First-principles data

Calculations on orthorhombic LaScO3 [Pnma] with r2SCAN yield an electron self-trapping energy of 0.13 eV and an electron polaron level below the CBM of 0.73 eV.

With r2SCAN, we obtain for LiCuO [I4/mmm] (remark: no self-trapped carrier was found) an electron self-trapping energy of 0.00 eV.